The S_Si-Ni_i complex in Si-I (charge +1, spin 1/2, about C1 symmetry, nucleus: Si with 1 S at 2.32 Å and 3 Si at 2.34 to 2.37 Å, 4.21 Å from the atom with the most spin) was studied in hybrid DFT (HSE06) (remark: the isotropic part lacks core polarization), where its ²⁹Si HFC Axx (principal value of smallest magnitude) equals 0.45 MHz, its ²⁹Si principal hyperfine coupling constant (intermediate in magnitude) equals 0.75 MHz and its largest-magnitude principal component of A(²⁹Si) equals -15.4 MHz.
Within hybrid DFT (HSE06), P on Si's site next to a vacancy of Si in 3C-SiC (F-43m) (3C polytype, charge 0, spin 3/2, about Cs symmetry, nucleus: Si with 4 C at 1.84 to 1.90 Å, 1.84 Å from the atom with the most spin, mean of 2 alike) (remark: the isotropic part lacks core polarization) is found to have a ²⁹Si HFC Axx (principal value of smallest magnitude) of 9.70 MHz, a ²⁹Si principal hyperfine coupling constant (intermediate in magnitude) of 9.96 MHz and a largest-magnitude principal component of A(²⁹Si) of 10.4 MHz.
Within hybrid DFT (HSE06), the F_O-Zr_Si complex in α-quartz SiO2 (charge 0, spin 1/2, about C1 symmetry, nucleus: Si with 3 O at 1.61 to 1.62 Å and 1 F at 1.69 Å, 3.01 Å from the atom with the most spin) (remark: this charge is never the stable one; the isotropic part lacks core polarization) is found to have a ²⁹Si HFC Axx (principal value of smallest magnitude) of -104 MHz, a ²⁹Si principal hyperfine coupling constant (intermediate in magnitude) of -105 MHz and a largest-magnitude principal component of A(²⁹Si) of -140 MHz.
The Ge_Si-Ge_Si complex in β-Si3N4 (charge -1, spin 1/2, about C1 symmetry, nucleus: Si with 4 N at 1.65 to 1.74 Å, 3.02 Å from the atom with the most spin) was studied in hybrid DFT (HSE06) (remark: this charge is never the stable one; the isotropic part lacks core polarization), where its ²⁹Si HFC Axx (principal value of smallest magnitude) equals -36.9 MHz, its ²⁹Si principal hyperfine coupling constant (intermediate in magnitude) equals -37.0 MHz and its largest-magnitude principal component of A(²⁹Si) equals -50.0 MHz.